crystal	space group	case	method	result	measured
CuTa	No. 187	-	vdW-DF	frequency of the lowest Γ-point optical mode (negative values denote imaginary frequencies) 95.99 cm^-1	-
AuHfPt2	No. 139	(001)-plane biaxial strain: -0.5%	r2SCAN	frequency of the lowest Γ-point optical mode (negative values denote imaginary frequencies) 108.2 cm^-1	-
GaIn2S6Sc	No. 6	lattice parameters set to ScGaBi2S6 values	r2SCAN	frequency of the lowest Γ-point optical mode (negative values denote imaginary frequencies) 28.73 cm^-1; direction-averaged optical dielectric constant 5.488; long-wavelength refractive index n_∞ averaged over polarisation directions 2.343	-
SrIn2I4	C2/m	-0.8% biaxial strain in the (010) plane	rVV10	frequency of the lowest Γ-point optical mode (negative values denote imaginary frequencies) 26.06 cm^-1	-
Au2InY	No. 225	lattice parameters set to ZrAu2In values	SevenNet-l3i5 (machine-learned potential)	frequency of the lowest Γ-point optical mode (negative values denote imaginary frequencies) 64.36 cm^-1	-
CuLaYZn	No. 99	-	MACE-MPA-0 (machine-learned potential)	frequency of the lowest Γ-point optical mode (negative values denote imaginary frequencies) 63.87 cm^-1	-
ordered Zr0.5Ti0.5C	No. 59	-	PET-OMAD-S (machine-learned potential)	frequency of the lowest Γ-point optical mode (negative values denote imaginary frequencies) 196.0 cm^-1	-
B6TaW2	No. 166	-	PBEsol	frequency of the lowest Γ-point optical mode (negative values denote imaginary frequencies) 109.4 cm^-1	-
Sr2Rh	Fm-3m	-	optPBE-vdW	frequency of the lowest Γ-point optical mode (negative values denote imaginary frequencies) 101.9 cm^-1	-
HfN2O6F2	P-3m1	-	rVV10	frequency of the lowest Γ-point optical mode (negative values denote imaginary frequencies) -103.2 cm^-1	-
8H-CSi	-	under 5 GPa	r2SCAN	frequency of the lowest Γ-point optical mode (negative values denote imaginary frequencies) 115.7 cm^-1; mean phonon thermal conductivity κ_ph at a temperature of 300 K 393.7 W/m·K; phonon thermal conductivity κ_ph in the plane normal to c at 300 K 443.9 W/m·K; κ_ph ∥ c at 300 K 293.2 W/m·K; isotopically pure lattice thermal conductivity κ_pure at 300 K, averaged over x, y and z 451.8 W/m·K	CSi (4H, P63mc) at ambient pressure: thermal conductivity 345 W/(m K) (single crystal, along c, 300 K, semi-insulating); CSi (6H, P63mc) at ambient pressure: thermal conductivity 5 W/(cm K); CSi (hexagonal α, P63mc) at ambient pressure: thermal conductivity 490 W/(m K) (single crystal, in the basal plane, 298 K)
PbSnTe2	No. 160	+2.4% strain along [1-100], no Poisson relaxation	CHGNet 0.3.0 (machine-learned potential)	frequency of the lowest Γ-point optical mode (negative values denote imaginary frequencies) 15.57 cm^-1	-
FLuS	No. 129	-	r2SCAN	frequency of the lowest Γ-point optical mode (negative values denote imaginary frequencies) 81.74 cm^-1; direction-averaged optical dielectric constant 5.459; long-wavelength refractive index n_∞ averaged over polarisation directions 2.336	-
ordered NbAs0.25P0.75	No. 25	(001)-plane biaxial strain: -4.5%, cell clamped out of plane	HSE06	frequency of the lowest Γ-point optical mode (negative values denote imaginary frequencies) 85.16 cm^-1	-
BaPd2Si	No. 166	-	HSE06	frequency of the lowest Γ-point optical mode (negative values denote imaginary frequencies) 54.16 cm^-1	-
MgCd2HgTe4	I-42m	-	PBEsol	frequency of the lowest Γ-point optical mode (negative values denote imaginary frequencies) 29.33 cm^-1	-
Cd2MgTe6Zn3	No. 156	-	r2SCAN	frequency of the lowest Γ-point optical mode (negative values denote imaginary frequencies) 20.85 cm^-1	-
VW3CN3	Pmm2	-	PBEsol	frequency of the lowest Γ-point optical mode (negative values denote imaginary frequencies) 104.2 cm^-1; λ_ep 0.462; electronic mean free path ℓ at 300 K 6.482 nm	-
ordered Ba0.5Ca0.5Au	No. 123	-	PBEsol	frequency of the lowest Γ-point optical mode (negative values denote imaginary frequencies) 58.44 cm^-1; phonon resistivity ρ_ph perpendicular to c at T = 300 K 21.75 μΩ-cm; phonon-limited electrical resistivity ρ_c at 300 K 22.34 μΩ-cm; λ_ep 0.421; electronic mean free path ℓ at 300 K 6.594 nm	-
BrGa2ITe2	No. 8	lattice parameters set to Al2Te2BrI values	r²SCAN+D3(BJ)	frequency of the lowest Γ-point optical mode (negative values denote imaginary frequencies) 32.58 cm^-1	-
Ge3S2Sn2Te3	No. 8	-	PBEsol	frequency of the lowest Γ-point optical mode (negative values denote imaginary frequencies) 34.75 cm^-1	-
Mg2S3TeZn2	No. 160	-	SevenNet-l3i5 (machine-learned potential)	frequency of the lowest Γ-point optical mode (negative values denote imaginary frequencies) 30.75 cm^-1	-
InAl2GaAsBi3	Pm	on the lattice of InAl2GaAsSb3	PET-MAD-S 1.6 (machine-learned potential)	frequency of the lowest Γ-point optical mode (negative values denote imaginary frequencies) 17.57 cm^-1	-
CaHf2N4Sr	No. 99	-	PBEsol	frequency of the lowest Γ-point optical mode (negative values denote imaginary frequencies) -74.76 cm^-1; direction-averaged optical dielectric constant 6.830; long-wavelength refractive index n_∞ averaged over polarisation directions 2.613; double refraction (n_e − n_o) 0.012	-